First-principles data

Task: estimate the r2SCAN meta-GGA result for an orthorhombic YGeSi(111) slab [Cmcm].
Answer: electron work function 3.76 eV

Q: What does r2SCAN meta-GGA give for a tetragonal ZrGeSb(001) slab [P4/nmm]?
A: The electron work function is 4.91 eV.

Q: What does r2SCAN meta-GGA give for a tetragonal GaTi$_{5}$Sb$_{2}$(001) slab [I4/mcm]?
A: The electron work function is 3.66 eV.

Q: What does r2SCAN meta-GGA give for a tetragonal Zn$_{9}$Pt$_{2}$La(110) slab [I4$_{1}$/amd]?
A: The electron work function is 3.62 eV.

Q: What does r2SCAN meta-GGA give for a rhombohedral SnGaO$_{2}$(01-15) slab [R-3m]?
A: The electron work function is 4.24 eV.

Q: What does DFT (PBEsol) give for a trigonal Zr$_{3}$Sc$_{2}$N$_{4}$(10-13) slab [P-3m1]?
A: The electron work function is 2.96 eV.

Q: What does r2SCAN meta-GGA give for a cubic AlOsNb$_{6}$(312) slab [Pm-3]?
A: The electron work function is 3.84 eV.

Task: estimate the r2SCAN meta-GGA result for the (31-1) surface of Co5Ir2 [C2/m].
Answer: electron work function 5.16 eV

Task: estimate the r2SCAN meta-GGA result for a tetragonal PtTa(201) slab [P4/mmm].
Answer: electron work function 4.66 eV

Task: estimate the optB86b-vdW result for a tetragonal Hf$_{3}$Te$_{2}$(001) slab [I4/mmm].
Answer: electron work function 4.19 eV

Task: estimate the r2SCAN meta-GGA result for the (100) surface of Ta2Cu [I4/mcm].
Answer: electron work function 3.69 eV

Q: What does r2SCAN meta-GGA give for the (20-1) surface of Hf2Ti3Si4 [P21/c]?
A: The electron work function is 4.12 eV.

Task: estimate the r2SCAN+rVV10 result for an orthorhombic Sn$_{2}$CuLa$_{3}$(101) slab [Pnma].
Answer: electron work function 2.74 eV

Task: estimate the RPBE result for a monoclinic TlAs(401) slab [C2/m].
Answer: electron work function 3.29 eV

Q: What does r2SCAN meta-GGA give for an orthorhombic Sn$_{2}$Rh$_{2}$Ti(011) slab [Pmmn]?
A: The electron work function is 4.55 eV.

Task: estimate the r2SCAN+rVV10 result for the (0001) surface of Pt2Se3 [R-3m].
Answer: electron work function 5.18 eV

Task: estimate the r2SCAN meta-GGA result for a cubic TlNa(331) slab [Fd-3m].
Answer: electron work function 2.93 eV

Task: estimate the r2SCAN meta-GGA result for an orthorhombic NiVGe(111) slab [Pnma].
Answer: electron work function 4.76 eV

Q: What does r2SCAN meta-GGA give for the (210) surface of GdAl3 [Pm-3m]?
A: The electron work function is 3.38 eV.

Task: estimate the r2SCAN+D4 result for a rhombohedral Sb$_{8}$Te$_{3}$(01-18) slab [R-3m].
Answer: electron work function 4.24 eV

Q: What does r2SCAN meta-GGA give for a tetragonal RuTa$_{2}$(105) slab [I4/mmm]?
A: The electron work function is 4.05 eV.

Q: What does r2SCAN meta-GGA give for a rhombohedral CoFe$_{2}$Lu(10-14) slab [R-3m]?
A: The electron work function is 3.40 eV.

Task: estimate the r2SCAN meta-GGA result for the (10-11) surface of Sc2MgO [R-3m].
Answer: electron work function 3.37 eV

Q: What does r2SCAN meta-GGA give for a cubic GaCu$_{3}$Dy$_{4}$(211) slab [Im-3m]?
A: The electron work function is 3.10 eV.